Simulation summary

At the rev-vdW-DF2//r²SCAN+rVV10 level, a neutral O atom on As's site in bare A face of GaAs(111) reconstructed with 2×2 periodicity (1.66 nm² slab cell) (remark: r2SCAN+rVV10 missed its lab check; includes a rearrangement of the surface; its electronic state is in doubt) shows an energy of segregation from the sixth to the second atomic layer at a fourfold site, negative when favourable of -0.13 eV.
According to rev-vdW-DF2//r²SCAN+rVV10, a neutral Se atom on As's site in clean GaAs(111)A-2×2 (1.66 nm² cell) (remark: r2SCAN+rVV10 missed its lab check; includes a rearrangement of the surface; may include the trapping of the dopant's carrier) has an energy of segregation from the sixth to the second atomic layer at a fourfold site, negative when favourable of -0.11 eV.